HSE06 run on hexagonal La2O3 in P-3m1, F on O's site next to a vacancy of O, charge -2, spin 3/2, on the O site with 6 La at a mean 2.73 Å and the O site with 4 La at a mean 2.39 Å, about Cs symmetry, nucleus: F with 6 La at 2.64 to 2.96 Å and 1 O at 2.97 Å, part of the defect, 2.91 Å from the atom with the most spin (remark: the ground state is unsure; in a test radical the isotropic part was over 25% off the all-electron value) finished: ¹⁹F isotropic hyperfine interaction A_iso = 27.0 MHz, anisotropic hf coupling A_aniso of ¹⁹F (A∥ = A_iso + 2A_aniso) = 3.49 MHz
r2SCAN on HSE06 geometries run on C-type Y2O3, F_O-Hf_Y, charge -2, spin 1, on the Y site with 6 O at a mean 2.28 Å, about C1 symmetry, nucleus: F with 4 Y at 2.28 to 2.43 Å and 3 O at 2.56 to 2.61 Å, part of the defect, 4.16 Å from the atom with the most spin (remark: in a test radical the isotropic part was over 25% off the all-electron value) finished: ¹⁹F isotropic hyperfine interaction A_iso = 26.3 MHz, anisotropic hf coupling A_aniso of ¹⁹F (A∥ = A_iso + 2A_aniso) = 5.29 MHz
r2SCAN on HSE06 geometries run on wurtzite GaN in P63mc, As on N's site next to interstitial F, charge 0, spin 1/2, about Cs symmetry, nucleus: F with 3 Ga at 2.04 to 2.15 Å and 1 As at 2.15 Å, part of the defect, 2.15 Å from the atom with the most spin (remark: this charge is never the stable one; in a test radical the isotropic part was over 25% off the all-electron value) finished: ¹⁹F isotropic hyperfine interaction A_iso = 525 MHz, anisotropic hf coupling A_aniso of ¹⁹F (A∥ = A_iso + 2A_aniso) = 233 MHz
r2SCAN on HSE06 geometries run on HfSiO4 in I41/amd, B on Si's site next to F on O's site, charge +1, spin 1/2, about Cs symmetry, nucleus: F with 2 Hf at 2.10 to 2.23 Å, 1 B at 2.23 Å and 1 O at 2.39 Å, part of the defect, 2.42 Å from the atom with the most spin (remark: in a test radical the isotropic part was over 25% off the all-electron value) finished: ¹⁹F isotropic hyperfine interaction A_iso = -19.0 MHz, anisotropic hf coupling A_aniso of ¹⁹F (A∥ = A_iso + 2A_aniso) = -1.94 MHz
r2SCAN on HSE06 geometries run on HfZrO4 in Pc, F on O's site next to Ga on Hf's site, polar orthorhombic phase, Hf and Zr in alternate (001) planes, charge -1, spin 1/2, on the O site with 2 Hf and 1 Zr at a mean 2.11 Å, about C1 symmetry, nucleus: F with 1 Hf at 2.07 Å and 1 Zr at 2.20 Å, part of the defect, 2.54 Å from the atom with the most spin (remark: this charge is never the stable one; in a test radical the isotropic part was over 25% off the all-electron value) finished: ¹⁹F isotropic hyperfine interaction A_iso = 294 MHz, anisotropic hf coupling A_aniso of ¹⁹F (A∥ = A_iso + 2A_aniso) = 30.3 MHz